Q: What does r2SCAN+rVV10 on rescaled rev-vdW-DF2 geometries give for one S atom in Rh(111) (substitutional site, top surface layer) (optimized geometry has S off its nominal site) (remark: the same calculation in rev-vdW-DF2 missed its lab check on pure metals; the slab may have a lower magnetic state)?
A: The substitutional formation energy E_f (μ_S from gaseous H₂S minus H₂, μ_Rh from bulk solid Rh) is -0.77 eV and the E_seg (vs. equivalent site 4.3 Å deep, negative when this site is preferred) is -1.96 eV.

Q: What does rev-vdW-DF2 give for the Zn_Si defect in the topmost plane of the Si-terminated (101̄2) surface of NbSi₂ (remark: this method missed its lab check on pure metals)?
A: The E_sub (Zn replacing Si, solid Zn and Si as references) is 1.04 eV and the E_seg (vs. equivalent site 4.1 Å deep, negative when this site is preferred) is -0.09 eV.

Task: estimate the BEEF-vdW on rescaled rev-vdW-DF2 geometries result for a single As-for-Mo substitution 2.4 Å deep in the Si-terminated (101̄1) slab of hexagonal MoSi₂ (remark: the same calculation in rev-vdW-DF2 missed its lab check on pure metals; metastable, as a structure with a displaced host atom lies over 1 eV lower).
Answer: formation energy of substitutional As at the Mo site relative to AsH₃(g) − 3/2 H₂(g) and Mo(s) 3.36 eV and E_seg (vs. equivalent site 4.6 Å deep, negative when this site is preferred) -0.84 eV

Q: What does r2SCAN+rVV10 on rescaled rev-vdW-DF2 geometries give for Ta in place of one Ir atom 1.8 Å below the Ir(100) surface (remark: the same calculation in rev-vdW-DF2 missed its lab check on pure metals; the real surface reconstructs, unlike this one)?
A: The E_sub (Ta replacing Ir, solid Ta and Ir as references) is -2.61 eV and the E_seg (vs. equivalent site 3.8 Å deep, negative when this site is preferred) is -0.56 eV.

Task: estimate the BEEF-vdW on rescaled rev-vdW-DF2 geometries result for Pt substituting for one Al atom in the top layer of Al/Co-terminated CoAl(110) (remark: the same calculation in rev-vdW-DF2 missed its lab check on pure metals).
Answer: E_sub (Pt replacing Al, solid Pt and Al as references) 1.06 eV

Task: estimate the r2SCAN+rVV10 on rescaled rev-vdW-DF2 geometries result for the C54-TiSi₂(111) slab with one Ir atom substituted at the Ti site 4.7 Å below its Si-terminated surface (lattice parameters a < b < c) (remark: the same calculation in rev-vdW-DF2 missed its lab check on pure metals; the clean surface is partly reconstructed).
Answer: E_sub (Ir replacing Ti, solid Ir and Ti as references) 1.02 eV

Q: What does RPBE on rescaled rev-vdW-DF2 geometries give for C in place of one Pd atom 1.9 Å below the Pd(100) surface (C relaxes off the site) (remark: the same calculation in rev-vdW-DF2 missed its lab check on pure metals; metastable, as a structure with a displaced host atom lies lower)?
A: The formation energy of substitutional C at the Pd site with respect to CH₄(g) − 2 H₂(g) and Pd(s) is 2.20 eV and the E_seg (vs. equivalent site 3.9 Å deep, negative when this site is preferred) is -0.32 eV.

Task: estimate the BEEF-vdW on rescaled rev-vdW-DF2 geometries result for Ti substituting for one W atom at a depth of 3.1 Å in W(100) (remark: the same calculation in rev-vdW-DF2 missed its lab check on pure metals).
Answer: E_sub (Ti replacing W, solid Ti and W as references) -0.71 eV and E_seg (vs. equivalent site 4.6 Å deep, negative when this site is preferred) -0.28 eV

Q: What does rev-vdW-DF2 give for As substituting for one Mo atom at a depth of 2.5 Å in Mo(111) (remark: this method missed its lab check on pure metals)?
A: The formation energy of substitutional As at the Mo site relative to AsH₃(g) − 3/2 H₂(g) and Mo(s) is 0.04 eV and the E_seg (vs. equivalent site 5.2 Å deep, negative when this site is preferred) is 0.20 eV.

Q: What does r2SCAN+rVV10 on rescaled rev-vdW-DF2 geometries give for Ga in place of one Ru atom 4.3 Å below the Al-terminated RuAl(100) surface (remark: the same calculation in rev-vdW-DF2 missed its lab check on pure metals)?
A: The formation energy of substitutional Ga at the Ru site relative to GaH₃(g) − 3/2 H₂(g) and Ru(s) is -1.27 eV.

Q: What does BEEF-vdW on rescaled rev-vdW-DF2 geometries give for F in place of one Si atom 2.6 Å below the Si/Ti-terminated Ti5Si3(0001) surface (F relaxes off the site) (remark: the same calculation in rev-vdW-DF2 missed its lab check on pure metals)?
A: The F-for-Si substitutional energy with μ(F) = E(HF, gas) − ½E(H₂, gas) and μ(Si) = E(solid Si) per atom is 2.21 eV.

Task: estimate the RPBE on rescaled rev-vdW-DF2 geometries result for Ta in place of one Al atom 4.3 Å below the Al/Rh-terminated RhAl(110) surface (remark: the same calculation in rev-vdW-DF2 missed its lab check on pure metals).
Answer: E_sub (Ta replacing Al, solid Ta and Al as references) 1.46 eV

Q: What does rev-vdW-DF2 give for C in place of one Ta atom 1.2 Å below the Si-terminated TaSi2(10-12) surface (C relaxes off the site) (remark: this method missed its lab check on pure metals; metastable, as the impurity lies lower away from the site)?
A: The formation energy of substitutional C at the Ta site with respect to CH₄(g) − 2 H₂(g) and Ta(s) is 4.61 eV.

Task: estimate the BEEF-vdW on rescaled rev-vdW-DF2 geometries result for the CoSi₂(110) slab with one C atom substituted at the Si site 1.9 Å below its Co/Si-terminated surface (remark: the same calculation in rev-vdW-DF2 missed its lab check on pure metals).
Answer: formation energy of substitutional C at the Si site with respect to CH₄(g) − 2 H₂(g) and Si(s) 3.46 eV and E_seg (vs. equivalent site 3.8 Å deep, negative when this site is preferred) -0.35 eV

Q: What does r2SCAN+rVV10 on rescaled rev-vdW-DF2 geometries give for a single Mo_Al defect 1.1 Å beneath the Al-terminated Al₃Ti(110) surface (remark: the same calculation in rev-vdW-DF2 missed its lab check on pure metals)?
A: The E_sub (Mo replacing Al, solid Mo and Al as references) is 0.61 eV and the E_seg (vs. equivalent site 4.0 Å deep, negative when this site is preferred) is -0.23 eV.

Q: What does BEEF-vdW on rescaled rev-vdW-DF2 geometries give for substitutional Ta at the Mo site 1.5 Å below the Si-terminated Mo₃Si(110) surface (remark: the same calculation in rev-vdW-DF2 missed its lab check on pure metals)?
A: The E_sub (Ta replacing Mo, solid Ta and Mo as references) is -0.18 eV and the E_seg (vs. equivalent site 4.1 Å deep, negative when this site is preferred) is -0.03 eV.

Task: estimate the rev-vdW-DF2 result for Ru in place of one Si atom in the top plane of the Co/Si-terminated CoSi(100) surface (remark: this method missed its lab check on pure metals; the clean slab may be magnetic).
Answer: E_sub (Ru replacing Si, solid Ru and Si as references) 2.26 eV

Q: What does RPBE on rescaled rev-vdW-DF2 geometries give for substitutional Cu at the Si site 0.4 Å below the Sc-terminated ScSi(010) surface (axes c < a < b) (remark: the same calculation in rev-vdW-DF2 missed its lab check on pure metals)?
A: The E_sub (Cu replacing Si, solid Cu and Si as references) is 0.95 eV.

Q: What does RPBE on rescaled rev-vdW-DF2 geometries give for one Cu atom in Ru(0001) (substitutional site, top surface layer) (remark: the same calculation in rev-vdW-DF2 missed its lab check on pure metals)?
A: The E_sub (Cu replacing Ru, solid Cu and Ru as references) is 0.00 eV and the E_seg (vs. equivalent site 4.2 Å deep, negative when this site is preferred) is -0.77 eV.

Task: estimate the BEEF-vdW on rescaled rev-vdW-DF2 geometries result for the W_Al defect 2.7 Å beneath the Al-terminated (110) surface of γ-TiAl (orientation given in four-atom-cell notation) (remark: the same calculation in rev-vdW-DF2 missed its lab check on pure metals).
Answer: E_sub (W replacing Al, solid W and Al as references) 1.05 eV and E_seg (vs. equivalent site 5.5 Å deep, negative when this site is preferred) 0.09 eV

Q: What does rev-vdW-DF2 give for Ti substituting for one Cu atom at a depth of 2.1 Å in Cu(111) (remark: this method missed its lab check on pure metals)?
A: The E_sub (Ti replacing Cu, solid Ti and Cu as references) is 0.18 eV and the E_seg (vs. equivalent site 4.1 Å deep, negative when this site is preferred) is 0.03 eV.

Q: What does r²SCAN give for Ir on Ru's site in amorphous Ru37Ta37N26 (mean over sites) (remark: not checked against measurements; a learned potential made the glass; only 2 sites gave a value)?
A: The E_sub (vs. bulk Ir and bulk Ru) is -0.42 eV.

Q: What does BEEF-vdW on rescaled rev-vdW-DF2 geometries give for P in place of one Co atom 4.0 Å below the ferromagnetic Co(0001) surface (remark: the same calculation in rev-vdW-DF2 missed its lab check on pure metals)?
A: The substitutional formation energy E_f (μ_P from gaseous PH₃ minus 3/2 H₂, μ_Co from ferromagnetic solid Co) is -0.62 eV.

Task: estimate the RPBE on rescaled rev-vdW-DF2 geometries result for Zn in place of one Si atom 1.9 Å below the Si-terminated PtSi(011) surface (axes b < a < c) (remark: the same calculation in rev-vdW-DF2 missed its lab check on pure metals).
Answer: E_sub (Zn replacing Si, solid Zn and Si as references) 0.34 eV and E_seg (vs. equivalent site 5.1 Å deep, negative when this site is preferred) 0.41 eV